DFT results

Task: estimate the r2SCAN+rVV10 result for an isolated slab with 6 metal-atom layers built from bulk non-polar Pbcn HfO₂ in the (010) orientation (indexed with a = 4.9 Å, b = 5.7 Å, c = 5.2 Å, coverage of 2 H₂O per 25 Å² on each surface) (remark: not checked against measurements; it may have no barrier to the lower form; sensitive to the arrangement of H; only metastable).
Answer: avg. cation Bader charge, cation layer no. 1 from higher-vacuum-level surface 2.67 e, avg. cation Bader charge, cation layer no. 2 from higher-vacuum-level surface 2.66 e, avg. cation Bader charge, cation layer no. 3 from higher-vacuum-level surface 2.66 e, avg. cation Bader charge, cation layer no. 4 from higher-vacuum-level surface 2.66 e, avg. cation Bader charge, cation layer no. 5 from higher-vacuum-level surface 2.66 e and avg. cation Bader charge, cation layer no. 6 from higher-vacuum-level surface 2.67 e